Cu in Fm-3m, free-standing 1.24 nm thick (111) film, 6 atomic layers, with 9 H atoms/nm² adsorbed in an ordered layer on the top face; RPBE on rescaled r2SCAN geometries (remark: not checked against measurements); [E(slab + n H) − E(slab) − (n/2) E(H2)]/n without ZPE: -0.04 eV
(0001)-oriented β-Si3N4 with surface concentrations of 6.0 × 10¹⁴ NH2/cm² and 6.0 × 10¹⁴ NH/cm², W atom (in C6O6W; bonded to 6 C) of reacted W(CO)6 (turned into C6H2NO6W (with NH2 from the slab, on Si)), coverage 0.67 per nm²; HSE06 ΔSCF on r2SCAN+rVV10 geometries (remark: its lab check passed, but had no case like this; its calibration, in a metal, may not carry over; other products may be lower; less sure for a transition metal in a compound); BE(W 4f7/2) relative to E_vac of the surface prior to adsorption (single-line experimental calibration): 35.41 eV
the reaction NbI2* → NbI* + I* on Si-terminated NbSi2(10-12); rev-vdW-DF2; stretched Nb-I bond length in the TS geometry (bond breaking): 3.42 Å; magnitude of the TS imaginary frequency with the slab atoms held fixed: 57 cm^-1; Q_ads^TS (Bader, net): 0.13 e; zero-point energy contribution to the forward activation barrier: -0.01 eV
zinc blende AlN co-doped with 8.33% Zn and 8.33% Zr on the cation sites, stress-free, one quasi-random Al40Zn4Zr4N48 cell; DFT (LDA) (remark: not checked against measurements); energy difference from the wurtzite phase, E − E_wurtzite: 36.5 meV per formula unit